Computed values

formula; symmetry; experiment; method; remark; bulk modulus K [GPa]
Ca2SO; Pmma, orthorhombic; -; MACE-MPA-0 (machine-learned potential); -; 62
Zn4S3Se; P-4m2, tetragonal; -; N12; -; 75
Pd5Ag2As; I4/mmm, tetragonal; -; PET-MAD-S 1.6 (machine-learned potential); doubtful: it relaxed to a cell whose proportions differ from the given one's by over 8%; 137
MgSc2Te4; Ama2; -; DFT (r2SCAN); -; 19
SrPbHgO2Cl2; Cm, monoclinic; -; hybrid DFT (HSE06); -; 38
TiMn2Fe5; I4/mmm, tetragonal; -; DFT-PBEsol; doubtful: it relaxed to a cell whose proportions differ from the given one's by over 8%; 187
AgSnSb; F-43m; -; vdW-DF-cx; -; 60
HfGeO4; I-4m2, tetragonal; HfGeO4 (I41/a): bulk modulus 242 GPa; DFT (r2SCAN); -; 195
Ba2Pd2TeSeO12; C2, monoclinic; -; DFT-PBEsol; -; 102
Sc4SnTe3; Pm-3m; -; DFT (r2SCAN); -; 68
CsGeH; P21/m, monoclinic; -; DFT-PBEsol; -; 13
Ti2SiBiTe2; P-4m2, tetragonal; -; rVV10; -; 77
RbBrI6; R-3m; -; DFT-PBEsol; -; 9
TlGaCl6; C2; -; PET-MAD-S 1.6+D3(BJ) (machine-learned potential); -; 18
MgY2SiN4; I-42m, tetragonal; -; DFT (r2SCAN); -; 128
Zr6SnPb; Pm-3, cubic; -; MACE-MPA-0 (machine-learned potential); -; 89